crystal  space group  method  result  measured
ScSnMoO6  #102  r2SCAN+U shifted to the HSE06 gap  long-wavelength index of refraction 2.29; ε∞ 5.26; n(589 nm) 2.44; optical anisotropy Δn in the long-wavelength limit 0.080; birefringence (λ = 589 nm) 0.067; lowest photon energy with direct absorption coefficient α_dir ≥ 1 μm⁻¹ 2.37 eV  -
K2NdPmTe4  P2/m  r2SCAN+rVV10 shifted to the HSE06 gap  long-wavelength index of refraction 2.52; ε∞ 6.35; n(589 nm) 2.88; optical anisotropy Δn in the long-wavelength limit 0.187; birefringence (λ = 589 nm) 0.361; lowest photon energy with direct absorption coefficient α_dir ≥ 1 μm⁻¹ 2.62 eV  -
AlGeTe  R-3m  r2SCAN+rVV10 shifted to the HSE06 gap  long-wavelength index of refraction 3.01; ε∞ 9.04; n(589 nm) 3.35; optical anisotropy Δn in the long-wavelength limit 0.217; birefringence (λ = 589 nm) 0.233; lowest photon energy with direct absorption coefficient α_dir ≥ 1 μm⁻¹ 1.77 eV  -
Cs2GeI2Br2  I4/mmm  r2SCAN+rVV10 shifted to the HSE06 gap  long-wavelength index of refraction 2.22; ε∞ 4.92; n(589 nm) 2.40; optical anisotropy Δn in the long-wavelength limit 0.130; birefringence (λ = 589 nm) 0.206; lowest photon energy with direct absorption coefficient α_dir ≥ 1 μm⁻¹ 1.76 eV  -
TlHgPS4  P21/m  r2SCAN+rVV10 shifted to the HSE06 gap  long-wavelength index of refraction 2.56; ε∞ 6.53; n(589 nm) 2.77; optical anisotropy Δn in the long-wavelength limit 0.184; birefringence (λ = 589 nm) 0.238; lowest photon energy with direct absorption coefficient α_dir ≥ 1 μm⁻¹ 2.47 eV  -
Mg2TeSe  #166  r2SCAN shifted to the HSE06 gap  long-wavelength index of refraction 2.62; ε∞ 6.85; n(589 nm) 2.84; optical anisotropy Δn in the long-wavelength limit 0.015; birefringence (λ = 589 nm) 0.067; lowest photon energy with direct absorption coefficient α_dir ≥ 1 μm⁻¹ 2.32 eV  -
C3H6AgClN4  #62  r2SCAN+rVV10 shifted to the HSE06 gap  long-wavelength index of refraction 1.77; ε∞ 3.15; n(589 nm) 1.81; optical anisotropy Δn in the long-wavelength limit 0.201; birefringence (λ = 589 nm) 0.212; Abbe number Vd 32  -
K2LaCeO4  #10  r2SCAN+U shifted to the HSE06 gap  long-wavelength index of refraction 1.83; ε∞ 3.35; n(589 nm) 1.87; optical anisotropy Δn in the long-wavelength limit 0.092; birefringence (λ = 589 nm) 0.101; Abbe number Vd 26  -
Zn2Fe(PO4)2·4H2O  #14  r2SCAN+U shifted to the HSE06 gap  long-wavelength index of refraction 1.62; ε∞ 2.63; n(589 nm) 1.63; optical anisotropy Δn in the long-wavelength limit 0.033; birefringence (λ = 589 nm) 0.033; Abbe number Vd 62  refractive index 1.616 (phosphophyllite, at 589 nm, greatest principal value), size of the birefringence 0.021 (phosphophyllite, at 589 nm)
Cs3RhBr6  #12  r2SCAN+rVV10 shifted to the HSE06 gap  long-wavelength index of refraction 1.85; ε∞ 3.42; n(589 nm) 1.92; optical anisotropy Δn in the long-wavelength limit 0.021; birefringence (λ = 589 nm) 0.024; Abbe number Vd 17  -
PbGaIO6  P312  r2SCAN shifted to the HSE06 gap  long-wavelength index of refraction 2.01; ε∞ 4.03; n(589 nm) 2.07; optical anisotropy Δn in the long-wavelength limit 0.024; birefringence (λ = 589 nm) 0.036; Abbe number Vd 22  -
KGdThTe6  Amm2  r2SCAN+rVV10 shifted to the HSE06 gap  long-wavelength index of refraction 3.16; ε∞ 10.0; n(589 nm) 3.25; optical anisotropy Δn in the long-wavelength limit 1.202; birefringence (λ = 589 nm) 1.038; lowest photon energy with direct absorption coefficient α_dir ≥ 1 μm⁻¹ 1.10 eV  -
LaYS3  #11  r2SCAN shifted to the HSE06 gap  long-wavelength index of refraction 2.55; ε∞ 6.48; n(589 nm) 2.74; optical anisotropy Δn in the long-wavelength limit 0.016; birefringence (λ = 589 nm) 0.026; lowest photon energy with direct absorption coefficient α_dir ≥ 1 μm⁻¹ 2.46 eV  -
CaRh3O6  #11  r2SCAN shifted to the HSE06 gap  long-wavelength index of refraction 3.15; ε∞ 9.91; n(589 nm) 3.18; optical anisotropy Δn in the long-wavelength limit 0.537; birefringence (λ = 589 nm) 0.519; lowest photon energy with direct absorption coefficient α_dir ≥ 1 μm⁻¹ 1.40 eV  -
CICl2F3  #64  r2SCAN+rVV10 shifted to the HSE06 gap  long-wavelength index of refraction 1.91; ε∞ 3.65; n(589 nm) 1.99; optical anisotropy Δn in the long-wavelength limit 0.684; birefringence (λ = 589 nm) 0.800; Abbe number Vd 16  -
CaAuScTe3  Cmcm  r2SCAN+rVV10 shifted to the HSE06 gap  long-wavelength index of refraction 3.36; ε∞ 11.3; n(589 nm) 4.31; optical anisotropy Δn in the long-wavelength limit 0.158; birefringence (λ = 589 nm) 1.144; lowest photon energy with direct absorption coefficient α_dir ≥ 1 μm⁻¹ 1.01 eV  -
Rb3CaPb2F9  #164  r2SCAN shifted to the HSE06 gap with spin–orbit coupling  long-wavelength index of refraction 1.59; ε∞ 2.53; n(589 nm) 1.62; optical anisotropy Δn in the long-wavelength limit 0.003; birefringence (λ = 589 nm) 0.004; Abbe number Vd 29  -
KZn(BH4)Cl2  #11  r2SCAN shifted to the HSE06 gap  long-wavelength index of refraction 1.60; ε∞ 2.57; n(589 nm) 1.62; optical anisotropy Δn in the long-wavelength limit 0.043; birefringence (λ = 589 nm) 0.045; Abbe number Vd 45  -
LiAgRuCl6  #163  r2SCAN shifted to the HSE06 gap  long-wavelength index of refraction 2.54; ε∞ 6.44; n(589 nm) 2.62; optical anisotropy Δn in the long-wavelength limit 0.248; birefringence (λ = 589 nm) 1.588; lowest photon energy with direct absorption coefficient α_dir ≥ 1 μm⁻¹ 1.44 eV  -
NaCoHP2O7  P1  r2SCAN+U shifted to the HSE06 gap  long-wavelength index of refraction 1.63; ε∞ 2.64; n(589 nm) 1.64; optical anisotropy Δn in the long-wavelength limit 0.049; birefringence (λ = 589 nm) 0.051; Abbe number Vd 72  -
CaCF  #12  r2SCAN shifted to the HSE06 gap  long-wavelength index of refraction 1.72; ε∞ 2.95; n(589 nm) 1.75; optical anisotropy Δn in the long-wavelength limit 0.188; birefringence (λ = 589 nm) 0.210; Abbe number Vd 35  -
Sr2CaTi3O9  #6  r2SCAN shifted to the HSE06 gap  long-wavelength index of refraction 2.21; ε∞ 4.86; n(589 nm) 2.29; optical anisotropy Δn in the long-wavelength limit 0.023; birefringence (λ = 589 nm) 0.027; Abbe number Vd 20  -
Cs3KBi2O5  #8  r2SCAN+rVV10 shifted to the HSE06 gap  long-wavelength index of refraction 1.85; ε∞ 3.44; n(589 nm) 1.91; optical anisotropy Δn in the long-wavelength limit 0.068; birefringence (λ = 589 nm) 0.078; Abbe number Vd 19  -
Ag3V4O12  #1  r2SCAN shifted to the HSE06 gap  long-wavelength index of refraction 3.08; ε∞ 9.49; n(589 nm) 2.63; optical anisotropy Δn in the long-wavelength limit 1.079; birefringence (λ = 589 nm) 0.485; lowest photon energy with direct absorption coefficient α_dir ≥ 1 μm⁻¹ 0.81 eV  -
Zn3Co2Al4O12  #12  r2SCAN+U shifted to the HSE06 gap  long-wavelength index of refraction 1.93; ε∞ 3.71; n(589 nm) 1.97; optical anisotropy Δn in the long-wavelength limit 0.056; birefringence (λ = 589 nm) 0.063; Abbe number Vd 31  -
KSb3O4Cl2  #38  r2SCAN shifted to the HSE06 gap  long-wavelength index of refraction 2.16; ε∞ 4.66; n(589 nm) 2.25; optical anisotropy Δn in the long-wavelength limit 0.155; birefringence (λ = 589 nm) 0.170; Abbe number Vd 17  -
C12H12N2O2  #15  r2SCAN+rVV10 shifted to the HSE06 gap  long-wavelength index of refraction 1.88; ε∞ 3.55; n(589 nm) 1.97; optical anisotropy Δn in the long-wavelength limit 0.346; birefringence (λ = 589 nm) 0.401; Abbe number Vd 13  -
Pb2CuPaS5  #36  r2SCAN shifted to the HSE06 gap  long-wavelength index of refraction 2.88; ε∞ 8.28; n(589 nm) 3.28; optical anisotropy Δn in the long-wavelength limit 0.227; birefringence (λ = 589 nm) 0.390; lowest photon energy with direct absorption coefficient α_dir ≥ 1 μm⁻¹ 2.16 eV  -
K3MoO3(PO4)  C2/m  r2SCAN shifted to the HSE06 gap  long-wavelength index of refraction 1.74; ε∞ 3.02; n(589 nm) 1.77; optical anisotropy Δn in the long-wavelength limit 0.088; birefringence (λ = 589 nm) 0.097; Abbe number Vd 35  -
Cs4H2BrF  #74  r2SCAN+rVV10 shifted to the HSE06 gap  long-wavelength index of refraction 1.64; ε∞ 2.70; n(589 nm) 1.68; optical anisotropy Δn in the long-wavelength limit 0.003; birefringence (λ = 589 nm) 0.003; Abbe number Vd 25  -
NaLiTeCl6  #163  r2SCAN shifted to the HSE06 gap with spin–orbit coupling  long-wavelength index of refraction 2.05; ε∞ 4.21; n(589 nm) 2.17; optical anisotropy Δn in the long-wavelength limit 0.032; birefringence (λ = 589 nm) 0.037; Abbe number Vd 11  -
Fe(VO)2(PO4)2  #14  r2SCAN+U shifted to the HSE06 gap  long-wavelength index of refraction 1.98; ε∞ 3.92; n(589 nm) 2.07; optical anisotropy Δn in the long-wavelength limit 0.266; birefringence (λ = 589 nm) 0.334; lowest photon energy with direct absorption coefficient α_dir ≥ 1 μm⁻¹ 2.52 eV  -